crystal	symmetry	functional	remark	formation energy from the elements [eV per atom]	experiment
orthorhombic Ag2 S3 Sb1	Imm2	DFT (LDA)	doubtful: it includes the strain energy of another functional's geometry	-0.13	-
monoclinic tungsten hafnium sulfide (WHfS4)	C2/m	rev-vdW-DF2	doubtful: it includes the strain energy of another functional's geometry	-1.19	-
tetragonal lanthanum ruthenium nickel arsenide (LaRuNiAs2)	P4/nmm	hybrid DFT (HSE06)	doubtful: it includes the strain energy of another functional's geometry	-1.00	-
monoclinic ordered Hf0.5Zr0.5Sn3S8	Cm	rev-vdW-DF2	-	-0.81	-
InAl5SbAs5	Pm	PET-MAD-S 1.6 (machine-learned potential)	-	-0.49	-
eta-Ti3Cu3O	-	vdW-DF-cx	doubtful: it includes the strain energy of another functional's geometry	-0.94	-
orthorhombic barium lead vanadium oxide (BaPb3V2O8)	Amm2	DFT (r2SCAN)	-	-2.08	-
cubic rubidium manganese iodide (Rb2MnI6)	Fm-3m	hybrid DFT (HSE06)	-	-1.02	-
hexagonal barium calcium ruthenium oxide (Ba3CaRu2O9)	P6_3/mmc	r²SCAN+rVV10	not the ground state; doubtful: it includes the strain energy of another functional's geometry	-2.42	-
orthorhombic intermetallic Hf6Co4Cu5Au	Amm2	hybrid DFT (HSE06)	doubtful: it includes the strain energy of another functional's geometry	-0.12	-
alpha-zirconium monosilicide	-	hybrid DFT (HSE06)	doubtful: it includes the strain energy of another functional's geometry	-1.04	formation enthalpy = -37 kcal/mol, or -0.802 eV/atom (FeB type, 298 K)
monoclinic Al6 Au3 Hf2 Ni2 Pt1 Zr4	Cm	SevenNet-l3i5 (machine-learned potential)	-	-0.72	-